{"compound": "glassy Ge₆As₃₉Te₅₅", "method": "r²SCAN+rVV10", "remark": "a learned potential made the glass", "constant-volume specific heat (harmonic approximation, 500 K) [J/(g K)]": 0.237, "constant-volume specific heat (harmonic approximation, 600 K) [J/(g K)]": 0.238}
{"compound": "non-crystalline W₅₉Cu₄₁", "method": "r2SCAN", "remark": "a learned potential made the glass", "constant-volume specific heat (harmonic approximation, 500 K) [J/(g K)]": 0.182, "constant-volume specific heat (harmonic approximation, 600 K) [J/(g K)]": 0.183}
{"compound": "glassy Si₀.₈B₀.₂O₀.₃₉₁N₁.₀₀₆", "method": "r²SCAN+rVV10", "remark": "a learned potential made the glass", "constant-volume specific heat (harmonic approximation, 100 K) [J/(g K)]": 0.180, "constant-volume specific heat (harmonic approximation, 150 K) [J/(g K)]": 0.333, "constant-volume specific heat (harmonic approximation, 200 K) [J/(g K)]": 0.476, "constant-volume specific heat (harmonic approximation, 250 K) [J/(g K)]": 0.604, "constant-volume specific heat (harmonic approximation, 300 K) [J/(g K)]": 0.714, "constant-volume specific heat (harmonic approximation, 400 K) [J/(g K)]": 0.885}
{"compound": "glassy Ge₂₄As₄₁Te₂₇Se₈", "method": "r²SCAN+rVV10", "remark": "a learned potential made the glass", "constant-volume specific heat (harmonic approximation, 500 K) [J/(g K)]": 0.276, "constant-volume specific heat (harmonic approximation, 600 K) [J/(g K)]": 0.277}